Computed values

TiNi9In2 (P4/mmm) by r2SCAN with spin–orbit coupling -> magnetic anisotropy constant K -0.043 MJ/m³, magnetocrystalline energy -0.0043 meV per magnetic atom